DFT results

compound; space group; case; experiment; theory; formation energy from the elements [eV atom⁻¹]
YRhO₃; Pnma; -; -; r2SCAN; -2.44
TlMo₃Te₃; P6₃/m; -; -; r2SCAN+rVV10; -0.34
InSn3; I-42d; -; -; HSE06+D3; 0.01
Zr3Ir4; R-3; -; -; r2SCAN; -0.85
NaInTe₂; I4̄2d; NSP calculation; -; r2SCAN+rVV10; -0.71
LiZnC; P3̄m1; -; -; r2SCAN; -0.07
ThHfO4; P2/c; -; -; r2SCAN+rVV10; -4.01
Sc₂Pt₃Bi; P4/mmm; -; -; r2SCAN; -0.97
CsTh₆Zn₂Al₇Si₇As₂; P6̄m2; NSP calculation; -; r2SCAN; -0.54
silicon carbide; P4₂/mnm; -; SiC (β, F-43m): formation enthalpy -65.27 kJ/mol, or -0.3382 eV/atom (298.15 K); r2SCAN; -0.21
KSc₂₄Te₂₇; P6̄2m; -; -; r2SCAN+rVV10; -1.38
KCdAs; P4/nmm; -; -; r2SCAN; -0.56
Ni48Ag13Ge17; P3; -; -; r2SCAN; -0.16
CaLaAl₂O₅F; Pmma; -; -; r2SCAN; -3.55
TiW4N6; C2221; -; -; r2SCAN; -0.68
AlTiO3; R-3; -; -; r2SCAN; -3.19
CeTb₃Se₆; R3; -; -; r2SCAN; -2.17
Li₂MnTiO₄; P4₁22; -; -; r2SCAN+U; -2.61
Mg₃NiO₄; Pmmn; -; -; r2SCAN+U; -2.34
BaCoN; Pnma; -; -; r2SCAN; -0.53
LaY₂S₄; R3̄m; -; -; r2SCAN+rVV10; -2.31
La2Th; I4/mmm; -; -; r2SCAN+rVV10; 0.00
zavaritskite (bismuth oxyfluoride); P4/nmm; -; -; r2SCAN; -1.94
CsTb7Ni4Cu12Si14Sb2; P4/mmm; -; -; r2SCAN; -0.65